At the r²SCAN level, ordered SrTe0.25Se0.75 (Pmmm) shows a frequency of the lowest Γ-point optical mode (negative values denote imaginary frequencies) of 60.19 cm^-1, a ⟨ε_∞⟩ of 4.869 and a directionally averaged long-wavelength refractive index of 2.207. At the MACE-MPA-0 (machine-learned potential) level, MgGa2HfO6 (R3) shows a frequency of the lowest Γ-point optical mode (negative values denote imaginary frequencies) of 119.6 cm^-1. At the PET-OMat-S (machine-learned potential) level, Ti4NiPd (Cmmm) shows a frequency of the lowest Γ-point optical mode (negative values denote imaginary frequencies) of 97.36 cm^-1. According to HSE, AuLa3Ni2 (P4/mmm) (with the lattice vectors of Y3Ni2Au) has a frequency of the lowest Γ-point optical mode (negative values denote imaginary frequencies) of 13.42 cm^-1. According to MACE-MPA-0 (machine-learned potential), Al2CaMgPt2 (P-3m1) has a frequency of the lowest Γ-point optical mode (negative values denote imaginary frequencies) of 62.70 cm^-1. According to GGA-PBEsol, Cd3S4SeZn2 (R3m) (uniaxially strained by -1% along [11-20]) has a frequency of the lowest Γ-point optical mode (negative values denote imaginary frequencies) of 26.23 cm^-1. According to LDA, alpha-germanium selenide (uniaxially strained by -0.5% along [010]) has a frequency of the lowest Γ-point optical mode (negative values denote imaginary frequencies) of 32.77 cm^-1. At the PET-OMAD-S+D3(BJ) (machine-learned potential) level, fluorosulfuryl azide (Cc) (P = 1.5 GPa) shows a frequency of the lowest Γ-point optical mode (negative values denote imaginary frequencies) of 53.63 cm^-1. According to GGA-PBEsol, In5P2Sb3 (Imm2) has a frequency of the lowest Γ-point optical mode (negative values denote imaginary frequencies) of 34.62 cm^-1, a lattice thermal conductivity at 300 K, averaged over x, y and z of 8.993 W/(m K) and a Tr(κ_L)/3 at 300 K with zero isotopic mass variance of 9.018 W/(m K). At the MACE-MPA-0 (machine-learned potential) level, CInOY (R-3m) shows a frequency of the lowest Γ-point optical mode (negative values denote imaginary frequencies) of 51.87 cm^-1. At the SevenNet-l3i5 (machine-learned potential) level, C2Co4CuFeSc2 (I4/mmm) (P = 2 GPa) shows a frequency of the lowest Γ-point optical mode (negative values denote imaginary frequencies) of -130.5 cm^-1. At the SevenNet-0 (machine-learned potential) level, Br3CsPd (C2/m) (remark: doubtful: it relaxed to a cell whose proportions differ from the given one's by over 8%) shows a frequency of the lowest Γ-point optical mode (negative values denote imaginary frequencies) of 21.19 cm^-1. According to PET-MAD-S 1.6 (machine-learned potential), molybdenum dinitride (P-6m2) (-3% isotropic strain within the (0001) plane) has a frequency of the lowest Γ-point optical mode (negative values denote imaginary frequencies) of 546.1 cm^-1, a lattice thermal conductivity at 300 K, averaged over x, y and z of 218.8 W/(m K), a 300 K lattice thermal conductivity (LTC) transverse to the c axis of 211.0 W/(m K), a κ_L,c(300 K) of 234.5 W/(m K) and a Tr(κ_L)/3 at 300 K with zero isotopic mass variance of 300.6 W/(m K). According to GGA-PBEsol, As3Bi2GaIn4 (R3m) (with the lattice vectors of GaIn4As3Sb2) has a frequency of the lowest Γ-point optical mode (negative values denote imaginary frequencies) of 17.17 cm^-1. At the GGA-PBEsol level, TaO (P4/nmm) (on the lattice of VO) shows a frequency of the lowest Γ-point optical mode (negative values denote imaginary frequencies) of 162.6 cm^-1. At the r²SCAN level, Cu2CdSiS4 (Pmn21) (at 5 GPa) shows a frequency of the lowest Γ-point optical mode (negative values denote imaginary frequencies) of 45.43 cm^-1, a ⟨ε_∞⟩ of 6.796 and a directionally averaged long-wavelength refractive index of 2.607.